First-principles data

compound; space group; functional; average volume per atom [Å³ per atom]
C1 Ge5 Si6; P1; PET-OMat-S (machine-learned potential); 19.5
Al1 N3 Sc1 Y1; Cc; GGA-PBE; 13.9
TiVWN3; Amm2; PET-MAD-S 1.6 (machine-learned potential); 9.4
Cd1 Rh2 Sn1; Fm-3m; GGA-PBEsol; 16.1